DFT results

Q: What does r²SCAN+rVV10//rev-vdW-DF2 give for CHCHCHCCHCHC* dissociation to CCHCHCCHCHC* + H* at the (211) surface of rhodium (remark: not checked against measurements; the slab's lower magnetic state isn't used)?
A: The surface reaction energy ΔE, each adsorbate in its own cell is -0.58 eV.

Task: estimate the one-shot HSE06 on r²SCAN+rVV10 orbitals and geometries result for a free-standing (110) film of 6 cation layers cut from tetragonal (P42/nmc) Hf0.5Zr0.5O2 (indexed on a 3.6 × 3.6 × 5.2 Å cell, Hf and Zr in alternate planes, bare) (remark: not checked against measurements; it may have no barrier to the lower form; only metastable).
Answer: specific surface energy (mean of both faces) 1.81 J m⁻² and total energy relative to the bulk m-phase (P21/c) 620.5 meV per cation

Q: What does DD-RSH-CAM give for Mg<sub>Ga</sub> in ZnInGaO<sub>4</sub> (R3m, rhombohedral) (remark: a lower state may be missing; the carriers may be the host's own; a charge may not be stable; a further charge may be stable; this method missed its lab check)?
A: The most positive stable charge state is 1 e.

Task: estimate the r²SCAN+rVV10 result for a free-standing (110) film of 10 cation layers cut from monoclinic (P21/c) ZrO2 (bare) (remark: not checked against measurements).
Answer: tensile surface stress along the 5.29 Å in-plane lattice vector (compression negative) -2.64 N/m, surface stress in the in-plane direction orthogonal to the 5.29 Å edge of the surface cell (positive values tensile) 1.56 N/m and magnitude of the surface stress f<sub>xy</sub> (x along the 5.29 Å cell edge) 0.24 N/m

Task: estimate the RPBE + a Boltzmann size-effect model result for fluorite-type PtIn<sub>2</sub> (single-crystalline, specularity parameter p = 0, average over crystal orientations) (remark: not checked against measurements; its bulk resistivity comes from a calculation that missed its lab check).
Answer: thin-film resistivity at 295 K and 5 nm thickness 16.1 μΩ cm, thin-film resistivity at 295 K and 10 nm thickness 11.7 μΩ cm, thin-film resistivity at 295 K and 20 nm thickness 9.32 μΩ cm and thin-film resistivity at 295 K and 50 nm thickness 7.85 μΩ cm

Task: estimate the HSE06 (partly with r²SCAN force constants) + T-matrix and Boltzmann transport result for P<sub>Si</sub> in zinc-blende Ge<sub>0.5</sub>Si<sub>0.5</sub> (F-43m, cubic) (ordered structure, +1 charge state, electron-phonon scattering neglected) (remark: the same calculation in r2SCAN missed its lab check on dopants that give free carriers; the real, disordered material conducts heat much less well).
Answer: number density of defects degrading the 300 K lattice thermal conductivity by 10% 1.1e+20 cm^-3

Task: estimate the PBEsol + Boltzmann transport with a constant relaxation time result for HP-LaPtSn (geometry optimized at the r²SCAN level) (remark: the same calculation in r2SCAN missed its lab check on Hall coefficients for a constant mean free path; the mean Hall coefficient's sign depends on the scattering that is assumed; so anisotropic that a polycrystal's value can lie far from the mean).
Answer: ordinary R<sub>H</sub> at 295 K (H ∥ a, low-field limit, negative if electron-like) -0.197 ×10⁻¹⁰ m³/C, ordinary weak-field Hall coefficient at 295 K with the field along the c axis (negative for electron-like carriers) 9.07 ×10⁻¹⁰ m³/C and ordinary Hall coefficient R<sub>0</sub> in the weak-field limit at 295 K, averaged over directions (negative for electron-like carriers) 2.89 ×10⁻¹⁰ m³/C

Q: What does HSE06 on r²SCAN geometries give for an H atom (of a hydroxyl; nearest O at 0.974 and 2.06 Å; its O has Zn at 2.01 Å (which has 4 O), Zn at 2.02 Å (4 O), Zn at 2.17 Å (4 O)) at an O vacancy holding two H (charge +2; as one H on metal and a hydroxyl; the missing O was bonded to 1 Ga and 2 Zn; nearest metals Ga at 1.8 Å, Zn at 1.9 Å, Zn at 2.9 Å, Ga at 3.3 Å and Zn at 3.4 Å) in amorphous InGaZnO_x (In/Ga/Zn molar ratio 1/1/4) (remark: such values missed their lab check, which had only other elements; a learned potential made the glass)?
A: The ²H QCC (C_Q) is 0.275 MHz and the electric-field-gradient (EFG) asymmetry η is 0.02.

Q: What does RPBE at r²SCAN's lattice give for Bi on Si's site next to interstitial N in diamond cubic Si (Fd-3m) (charge 0, Cs symmetry, local vibrational mode: the 2nd highest of 3)?
A: The harmonic wavenumber for a supercell of 64 lattice sites with single-k-point sampling is 673 1/cm.

Task: estimate the PBEsol result for an anatase cell of 8 TiO<sub>2</sub> units with 1 of its titanium atoms replaced by hafnium ((001) film coherently strained by 0% in plane, P-42m, crystal frame of undistorted anatase with a ≤ b) (remark: the same calculation in r2SCAN+rVV10 missed its lab check; r2SCAN+rVV10 missed a lab check of how strain shifts anatase's soft mode).
Answer: frequency of the a-polarised soft phonon 88 1/cm, soft-mode frequency along the b axis 88 1/cm, soft-mode frequency (E ∥ c) 294 1/cm, fraction of the a-axis ionic permittivity due to the soft mode 0.36, fraction of the b-axis ionic permittivity due to the soft mode 0.36 and soft-mode dielectric strength normalised to the sum over all polar phonons (E ∥ c) 0.42

Q: What does r²SCAN give for Na<sub>i</sub> in zircon-type HfSiO<sub>4</sub>?
A: The QTAIM charge of the Na atom with the defect in the +1 charge state is 0.83 e.

Task: estimate the r²SCAN result for an In atom (bonded to 5 O; 3.82 Å from the defect) (the higher in shift of 2 such) at interstitial H (charge -1; as H on metal; nearest metals Zn at 1.7 Å, Zn at 1.7 Å, In at 2.7 Å, In at 3.2 Å and Zn at 3.4 Å) in amorphous InGaZnO_x (In/Ga/Zn molar ratio 2/1/2) (remark: not checked against measurements; a learned potential made the glass; usually not the lowest form at this charge; without the cell's charged background, about 0.2 eV higher per unit of positive charge; with the core hole its sign may differ).
Answer: In 1s binding energy shift without final-state effects, relative to the In average in the defect-free film 0.12 eV and initial-state In 1s core-level binding energy shift relative to the same atom in the defect-free structure -0.13 eV